At the PET-MAD-S 1.6 (machine-learned potential) level, a sheet of ScGe2SbSe5 in P3m1 (1 layer) (remark: doubtful: it includes the strain energy of another functional's geometry) shows a formation energy of -0.7 eV per atom.
At the GGA-PBEsol level, B2 MgRh(110) (d_slab = 10.9 Å) shows a theoretical bandgap energy of 0.0 eV.